Computed values

r2SCAN run on Ge (germanium), pair made of the H interstitial and the H interstitial, using measured cell parameters, net charge 0 (remark: such values missed their lab check; one k-point can split like atoms by about 0.3 eV) finished: mean initial-state Ge 2p binding energy shift of 4 atoms at 2.5 Å from the defect centre, relative to the pristine crystal = 0.02 eV, mean initial-state Ge 2p binding energy shift of 3 atoms at 2.8 Å from the defect centre, relative to the pristine crystal = 0.00 eV, mean initial-state Ge 2p binding energy shift of 3 atoms at 2.9 Å from the defect centre, relative to the pristine crystal = 0.01 eV, mean initial-state Ge 2p binding energy shift of 4 atoms at 4.7 Å from the defect centre, relative to the pristine crystal = 0.00 eV, mean initial-state Ge 2p binding energy shift of 4 atoms at 4.9 Å from the defect centre, relative to the pristine crystal = -0.04 eV